First-principles data

compound; space group; case; functional; DOS near E_F (about ±0.4 eV) [states/eV per atom]
TiZr₂C₂; C2/m; neutral C vacancy (next to 1 Ti and 5 Zr), periodic cell with 30 atoms; PBEsol; 0.580
Pd2Pb; Pnma; -; PBEsol; 0.415